DFT results

We ran ωB97M-V/C-PCM//B3LYP-D4 on H2SO4-assisted hydrolysis of the Si–O bond in the SiO2 cluster model Si(OSiH3)F2-OSiH3 in aqueous solution (1 M pre-complexed etchant, +3 explicit H2O, associative route) (remark: this method missed its lab check) and found that its product-complex free energy at 25 °C, referenced to the free reactants is 48.3 kJ/mol.
We ran r2SCAN on an In atom (with a share of the trapped electrons; neighbours O at 2.07, 2.12, 2.17 and 2.50 Å; nearest metal In at 2.89 Å; 1.9 Å from the defect) at an O vacancy holding one H (charge -1; as H on metal; the missing O was bonded to 3 In; nearest metals In at 1.4 Å, In at 1.9 Å, In at 2.3 Å, In at 3.1 Å and In at 3.8 Å) in non-crystalline In2O3 (remark: a learned potential made the glass; metals trap two of the electrons, and in HSE06 such forms are almost never as stable as charge +1) and found that its sphere-projected s population difference for the same atom (defective minus defect-free) is 0.09.
We ran transition-state theory on rev-vdW-DF2//r²SCAN+rVV10 (no better than guessing on published processes) on the initial uptake of tricarbonyl(2,3-dimethylbutadiene)ruthenium with no inhibitor on bare Pt(111) versus methylated amorphous SiO2 (a model of SiOCH), with 2.8 Si-CH3 and 1.4 OH per nm² (precursor at 10 Pa) (remark: this method missed its lab check on sticking probabilities; first steps on ideal surfaces, not a film's selectivity; one patch of a glass that a learned potential made; the slab may have a lower form; this approach missed its lab check on selectivity; uptake on Pt(111) may be too high; uptake on SiOCH may be too low) and found that its lg of the substrate-to-substrate uptake rate ratio, Pt(111) divided by SiOCH, T = 150 °C is 14.3.
When the transition state of the gas-phase reaction Hf(MeCp)2(CH3)2 + HOSiH2OSiH2OH → Hf(OSiH2OSiH2OH)(MeCp)2(CH3) + CH4 (singlet path; second reactant: a molecular model of a pair of neighbouring silanols; surface modeled: silica) is calculated with ωB97X-D3(BJ), the imaginary frequency magnitude is 398 cm^-1, the Hf–H bond length (additional bond between the reactants) is 2.24 Å, the Hf-H Mayer bond order (extra bond between the reactants) is 0.16 and the Hirshfeld partial charge summed over the first reactant's atoms is 0.07 e.
When gaseous RuOI⁺ (singlet, cation of: iodooxoruthenium) is calculated with ωB97X-D3(BJ) (remark: a ground state's spin is unsure), the ZPVE is 0.092 eV.
When SiI3_ad on the Si-terminated (112) facet of tetragonal MoSi2 in the presence of 7.3 preadsorbed silicon atoms per nm² (A = 1.24 nm²) is calculated with optB88-vdW//rev-vdW-DF2 (remark: the same calculation in rev-vdW-DF2 missed its lab check on clean surfaces; the surface itself rearranges; the layer rearranges into a lower form than its reference; the search may have missed a lower arrangement of the layer), the formation energy (gas-phase references: HI, SiH4, H2) is -3.51 eV and the change in adsorption energy relative to the clean surface (positive = weaker binding) is 0.22 eV.
When reacted GaCl3 (split into Cl2Ga (on Ni and Si) and Cl (on Si)) on NiSi(010) (clean surface, Pnma indexing, b = shortest axis) (surface concentration Γ = 0.89 nm⁻²) is calculated with r²SCAN on r²SCAN+rVV10 geometries (remark: the thin slab distorts; the surface is metastable, as it has a lower form; other products may be lower), the work function with the adsorbate present is 5.71 eV.
When a Pca2_1 HfO2 (111) slab in vacuum (5 cation layers) (polar axis [001], Cl-substituted surfaces, 1 O per 45 Å² on each face exchanged for 2 Cl apiece) is calculated with r²SCAN on r²SCAN+rVV10 geometries (remark: not checked against measurements), the energy of the parent bulk crystal relative to the bulk monoclinic (P21/c) phase is 61.7 meV per cation and the vacuum level step across the film (positive-polarization side minus negative-polarization side) is -2.05 eV.
We ran r²SCAN ΔSCF on r²SCAN+rVV10 geometries on an N atom (bonded to N and O) of intact adsorbed N2O on Ru(0001) surface with a 1/4 ML p(2×2) oxygen adlayer in hcp hollow sites (surface concentration Γ = 0.99 nm⁻²) (remark: at best metastable, as a reacted form is lower) and found that its binding energy of the N 1s photoemission line (zero at the Fermi level, calibrated using one measured line) is 402.85 eV.
We ran LDA on r²SCAN+rVV10 geometries on a vacuum-separated ZrO2 (101) slab containing 8 cation planes and constructed from the nonpolar orthorhombic structure (space group Pbcn) (2 adsorbed H2O per face per 41 Å² surface unit cell, indices based on a 5.0 × 5.6 × 5.2 Å unit cell) (remark: the same calculation in r2SCAN+rVV10 missed its lab check; the Pbcn crystal isn't quite a minimum; it may have no barrier to the lower form; rough, as the bare film leaves this phase; only metastable) and found that its energy of adsorption on the initially bare film, per H2O (negative when energetically favoured) is -1.357 eV.
We ran r2SCAN on an In atom (bonded to 6 O and 1 H; to 6 O without the defect; 2.00 Å from the defect) at interstitial H (charge -1; as H on metal; nearest metals In at 1.8 Å, In at 2.0 Å, Ga at 2.8 Å, In at 3.0 Å and Ga at 3.1 Å) in amorphous In-Ga oxide (In:Ga = 3:1) (remark: not checked against measurements; a learned potential made the glass; usually not the lowest form at this charge; without the cell's charged background, about 0.2 eV higher per unit of positive charge; with the core hole its sign may differ) and found that its initial-state contribution to the In 1s binding energy shift from the average over In atoms in the defect-free film is 0.16 eV and its initial-state In 1s core-level shift (CLS) from the same atom's binding energy in the pristine structure is 0.07 eV.
We ran r²SCAN with semicore states on an In atom (bonded to 5 O at 2.06 to 2.23 Å) in indium gallium oxide (amorphous, 1 In per 2 Ga) (defect-free, melt-quenched sample 1) (remark: such values missed their lab check, which had only other elements; a learned potential made the glass) and found that its ¹¹⁵In quadrupolar coupling constant C_Q is 295 MHz.
When gaseous Si(OMe)3 (name: trimethoxosilicon) is calculated with ωB97M-V//ωB97X-D3(BJ), the positive-ion energy change on relaxing from the neutral's geometry is -1.63 eV and the ΔE_relax (anion, neutral geometry → anion geometry) is -0.88 eV.
We ran scalar-relativistic r²SCAN on an isolated system of one neutral magnesium atom and one neutral indium atom (putative electronic ground state) and found that its highest occupied molecular orbital (HOMO) energy at r = 0.5 Å is -5.85 eV, its highest occupied molecular orbital (HOMO) energy at r = 0.6 Å is -5.57 eV, its highest occupied molecular orbital (HOMO) energy at r = 0.7 Å is -5.82 eV, its highest occupied molecular orbital (HOMO) energy at r = 0.8 Å is -5.90 eV, its highest occupied molecular orbital (HOMO) energy at r = 0.9 Å is -5.22 eV and its highest occupied molecular orbital (HOMO) energy at r = 1 Å is -5.17 eV.
When an unsupported Ø 0.61 nm nanowire with [110] axial orientation, made of Co (Fm-3m, No. 225) (periodic cell containing 7 atoms) is calculated with r²SCAN on rescaled PBEsol geometries (remark: this method missed its lab check on elements' work functions), the work function is 4.29 eV.
When an O atom (bonded to 2 In and 2 Zn; 2.78 Å from the defect) at an O vacancy holding two H (charge +2; as one H on metal and a hydroxyl; the missing O was bonded to 2 In and 2 Zn; nearest metals Zn at 1.9 Å, In at 2.0 Å, In at 2.3 Å, Zn at 3.0 Å and Zn at 3.5 Å) in indium zinc oxide (amorphous, 1 In per 2 Zn) is calculated with LAK on r²SCAN geometries (remark: such values missed their lab check; a learned potential made the glass; the sign means little, as η is near 1), the C_Q(¹⁷O) is 1.61 MHz.
We ran r²SCAN on PBEsol geometries on a random distribution of silicon vacancies in TiSi2 (Cmcm, No. 63) (defect-to-lattice-site ratio 6.1:100, corresponding to 9% of the silicon positions) and found that its DOS at EF is 0.37 states/(eV atom).
We ran HSE06 on r²SCAN geometries on a Ga atom (bonded to 5 O; 3.87 Å from the defect) at interstitial H (charge -1; as a hydroxyl; nearest metals In at 2.7 Å, In at 2.7 Å, In at 3.0 Å, In at 3.3 Å and In at 3.5 Å) in amorphous InGaZnO_x (In/Ga/Zn molar ratio 3/1/1) (remark: such values missed their lab check; a learned potential made the glass; it may ionize in a larger cell; metals trap two of the electrons, and in HSE06 such forms are almost never as stable as charge +1) and found that its nuclear quadrupole coupling constant C_Q of ⁷¹Ga is 6.4 MHz.
We ran rev-vdW-DF2 on the reaction cod* + O* → cyclo[CCH2CH2CHCHCH2CH2CH]* + OH* on Ir(111) (cod: 1,5-cyclooctadiene) (remark: this method missed its lab check) and found that its activation energy Ea (reference: reactants adsorbed separately) is 0.96 eV.
We ran r²SCAN+rVV10 on RuO4 adsorbed on bare Rh(111) (coverage 1.01 per nm², intact) (remark: partly dissociated, with a bond stretched by over 18%; at best metastable, as a reacted form is lower in r2SCAN+rVV10) and found that its surface distortion energy is 0.47 eV, its ΔE_def of the adsorbate is 7.23 eV, its interaction energy between the distorted adsorbate and distorted surface is -11.26 eV, its nonlocal dispersion component of E_ads is -0.59 eV, its change in vibrational zero-point energy (ZPE) due to adsorption is -0.03 eV and its largest harmonic wavenumber of the adsorbed species is 969 cm^-1.
When an isolated system of one neutral boron atom and one neutral krypton atom (most stable electronic state found, E = 0 for the dissociated atoms) is calculated with scalar-relativistic ωB97M-V (remark: not checked against measurements), the two-body interaction energy at 0.4 Å separation is 788.5 eV, the two-body interaction energy at 0.45 Å separation is 572.7 eV, the two-body interaction energy at 0.5 Å separation is 425.5 eV, the two-body interaction energy at 0.6 Å separation is 251.2 eV, the two-body interaction energy at 0.7 Å separation is 159.7 eV and the two-body interaction energy at 0.8 Å separation is 104.7 eV.
When an In atom (bonded to 3 C, and to Al and 2 Ru of the surface) of intact adsorbed InMe3 on bare RuAl(110) surface (surface concentration Γ = 1.00 nm⁻²) is calculated with PBEsol ΔSCF on r²SCAN+rVV10 geometries (remark: not checked against measurements; at best metastable, as a reacted form is lower), the core-level In 3d5/2 binding-energy shift (relative to In bonded to 3 C in gaseous InMe3, after adding the adsorbate-free surface's work function) is -2.06 eV.
When a Br atom (bonded to Hf; one of 4 alike) of intact adsorbed HfBr4 on hydrogen-passivated Si0.5Ge0.5(100)-2×1 surface (one H on each dimer atom) (surface concentration Γ = 0.82 nm⁻²) is calculated with HSE06 ΔSCF on r²SCAN+rVV10 geometries (remark: not checked against measurements; one random arrangement of the alloy), the chemical shift ΔEb of the bromine 3d5/2 binding energy relative to bromine bonded to hafnium in HfBr4 vapour is -1.80 eV.
We ran r²SCAN+rVV10 on a surface Al atom (bonded to 5 O, and to F of the adsorbate; 3.5 Å below the adsorbate-free surface's top heavy atom) beside reacted XeF2 (split into Xe (with no bond to the surface) and 2 × F (on Al)) on amorphous Al2O3 bearing 7.2 OH groups per square nanometer (surface concentration Γ = 0.90 nm⁻²) (remark: one small patch, and a learned potential made the glass; the surface is metastable, as it has a lower form; other products may be lower) and found that its minimum bond distance r_min(Al–O) is 1.78 Å, its longest Al–O bond length is 1.99 Å and its Al–F(ads) bond length is 2.12 Å.